Simulation summary

According to r2SCAN+rVV10, the reaction B-O-H* + Sn(NMe2)4 → B-O-Sn(NMe2)3* + HNMe2 (next cycle's ligand exchange; following O-H* + BCl3 → O-BCl2* + HCl and then O-BCl2* + H2O → O-BCl(OH)* + HCl and then O-BCl(OH)* + H2O → O-B(OH)2* + HCl; the grafted B is bonded to one O of the surface) on α-cristobalite SiO2(101) with 4.9 single silanols per nm² (1.63 nm² cell) (remark: charges from the smooth valence density) has a Bader partial charge q of the O reaction center in the transition state of -1.43 e, a Bader partial charge q of the H reaction center in the transition state of 0.58 e, a Bader partial charge q of the Sn reaction center in the transition state of 2.12 e and a Bader partial charge q of the N reaction center in the transition state of -1.24 e.
According to r2SCAN+rVV10, the reaction W(CO)6 → W(CO)5* + CO (neutral ligand's displacement) on hydroxyl-covered α-Al2O3(0001) surface bearing 15.3 bridging OH groups nm⁻² (1.37 nm² cell) has a Bader charge of reacting O (TS) of -1.44 e, a Bader charge of reacting W (TS) of 1.57 e and a Bader charge of reacting C (TS) of 1.17 e.